DFT results

ordered K0.5Na0.5LiS (space group P4mm, #99), neutral sulfur vacancy (V_{S}) (site 2 of 2), 24-atom cell, from the pure elements; PBEsol; defect formation enthalpy ΔH_f 4.6 eV
Co2Pt, thin film exposing the (001) face, about 11 Å thick, with Fe for the outermost Co; HSE06 (remark: doubtful); degree of spin polarisation around E_F -31.68 %
Pb3Se2Te (space group P-3m1, #164), (11-20) facet, 8.8 Å film; r2SCAN+rVV10; surface formation energy 0.4 J/m²
ScGaN2 (space group C2/m), (010) surface, 4.6 Å film; PBEsol (remark: doubtful: the cell's symmetry or starting geometry may have kept it from a lower structure); surface formation energy 2.7 J/m²
Co4Ga3Ge (space group P4/mmm, #123), (110) facet, 10.0 Å film; PBEsol; density of states N(E) averaged over approximately E_F ± 0.2 eV 0.602 states/eV per atom; degree of spin polarisation around E_F -2.31 %; largest single-site spin moment (m_max) 0.373 μ_B
ZrSnSe4 (space group P-1, #2); vdW-DF-C09; density of states N(E) averaged over approximately E_F ± 0.4 eV 0.362 states/eV per atom
Co3AgPd2Sb6 (space group R-3, #148); HSE06; ΔH_f -0.1 eV per atom
Rh3Cu7 (space group C2/m, #12); SG4; density of states N(E) averaged over approximately E_F ± 0.2 eV 0.962 states/eV per atom
Sc3As2Te (space group C2/m, #12); PBEsol; density of states N(E) averaged over approximately E_F ± 0.4 eV 0.351 states/eV per atom; G_Hill 53.60 GPa; VRH Young's modulus 132.6 GPa; Poisson's ratio ν_H in the Hill approximation 0.237; speed of sound (longitudinal, polycrystalline) 5.392 km/s; aggregate shear-wave velocity V_S 3.165 km/s
TlCr3Se5 (space group P-1, #2), nickel dopant on a chromium site (Ni_{Cr}) (site 3 of 4), 1 in 12; PBEsol (remark: doubtful); length of lattice vector a 3.612 Å; b-axis length 10.05 Å; c lattice constant 11.16 Å; average distance from the dopant site to its 6 nearest neighbors 2.466 Å; atomic volume change ΔΩ/Ω_0 -1.315 %
HfSnPt2Se8 (space group P2/m, #10), vanadium dopant on a hafnium site, 1 in 4; r2SCAN+rVV10 (remark: doubtful: the moment doesn't fit the electron count, so bands are partly filled on this k-mesh); net magnetic moment of the simulation cell (spin only) 1.25 μ_B; largest single-site spin moment (m_max) 1.819 μ_B
CaCuPtGe2 (space group I-4m2, #119), neutral antisite platinum on the germanium sublattice (Pt_{Ge}), 25-atom cell, from the pure elements; mBEEF (remark: doubtful: it includes the strain energy of another functional's geometry); defect formation enthalpy ΔH_f 0.1 eV
WPtCu (space group P4/nmm), neutral H interstitial, 54-atom cell; HSE06; density of states N(E) averaged over approximately E_F ± 0.4 eV 0.265 states/eV per atom
ThOsSi3 (space group I4mm, #107), neutral silicon vacancy (V_{Si}) (5-fold site), 25-atom cell; r2SCAN; density of states N(E) averaged over approximately E_F ± 0.4 eV 0.310 states/eV per atom
ordered ZrIn0.5Al0.5 (space group P4/mmm, #123), zinc dopant on an aluminum site (Zn_{Al}), 1 in 8; LDA; density of states N(E) averaged over approximately E_F ± 0.4 eV 0.688 states/eV per atom
Be4SeO7 (space group R3, #146); r2SCAN (remark: doubtful); direction-averaged hole mass m_h (harmonic mean) 2.325 m_0